Simulation summary

Formula	Space group	Case	Functional	Remark	Result	experiment
Al3Ru2	I4/mmm, No. 139	-	r²SCAN	-	density 6.95 g/cm³; energy above competing phases -20 meV/atom; cohesive energy 5.44 eV/atom; states at Fermi level 0.23 per eV per atom	-
Nb7O20Ta	Immm, No. 71	-	r²SCAN	-	formation energy -2.90 eV/atom	-
AsIrSe	Pmn2_1, No. 31	-	r²SCAN+rVV10	-	density 10.51 g/cm³; energy above competing phases 40 meV/atom; cohesive energy 5.04 eV/atom	AsIrSe (pyrite-type derivative): density = 10.97 g/cm³ (298 K, X-ray density)
MnCoGe	Ima2	-	r²SCAN	-	bulk modulus 148 GPa	-
CH	P-3m1	-	r²SCAN	-	formation energy -0.11 eV/atom	-
Al2FeGa2Ni11	P4/mmm, No. 123	-	r²SCAN	-	volume 11.1 Å³/atom	-
tetragonal Mn3Ge	I4/mmm	-	r²SCAN	-	shear modulus 84 GPa; Young's modulus 204 GPa	-
NaMnW2O8	P-1	-	r²SCAN	-	bulk modulus 38 GPa	-
CaLaSi2Te6	R3, No. 146	-	r²SCAN+rVV10	the magnetic order is undecided	net magnetic moment 0.08 μB/atom	-
HfO6Sr2Ti	Pc, No. 7	-	HSE	-	formation energy -3.35 eV/atom	-
BaGa2Te4	Cccm, No. 66	elements: metals	r²SCAN+rVV10	another defect is cheaper	energy of the cheapest swap of two unlike atoms 3.74 eV	-
KO3W	Pm-3m, No. 221	-	r²SCAN+U	-	largest atomic moment 0.38 μB; magnetisation 0.00 T; size of the spin polarisation at Fermi level 0.00 %; lead of parallel spins over the best other order -12 meV per magnetic atom	-
Nd2BI3Br6	P63/mcm	-	HSE	4f levels left out	computed least direct gap 3.77 eV; computed band gap with spin-orbit coupling 3.62 eV	-
InN4SbZn2	I-4, No. 82	-	r²SCAN+rVV10	-	net magnetic moment 0.00 μB/atom	-
Bi7Ta3O18	P1	O vacancy	r²SCAN, against HSE06's band edges	-	O vacancy's donor level below the conduction-band bottom 1.19 eV; defect's deepest level, from the nearer band edge 1.19 eV	-
MoN2Ti	P6_3/mmc, No. 194	-	r²SCAN	-	volume 9.8 Å³/atom	-
AlLi2NbO4	P6_3/mmc, No. 194	-	HSE	-	computed least direct gap 2.78 eV; computed band gap with spin-orbit coupling 2.72 eV	-
AuF47Sb16	Cm, No. 8	-	optB86b-vdW	-	density 4.81 g/cm³; energy above competing phases 32 meV/atom	-
Rh2SbScTeZr	P-4m2, No. 115	(001)-oriented surface	r²SCAN+rVV10	may be polar	surface energy 1.68 J/m2	-
Ga2O5Zn2	R3m, No. 160	(01-12)-oriented surface	r²SCAN	may be polar	surface energy 1.20 J/m2	-
CrMg2N4Zn	I-42m, No. 121	-	r²SCAN+rVV10	-	net magnetic moment 0.00 μB/atom	-
ScW3B4	Amm2	-	GGA-PBEsol	-	shear modulus 213 GPa; Young's modulus 517 GPa	-
Al2N4Sr3	Pnna, No. 52	(001)-oriented surface	r²SCAN	-	surface energy 0.95 J/m2	-
AgZn2AlTe4	I-42m	(102) surface	r²SCAN	-	ionization energy 5.44 eV	-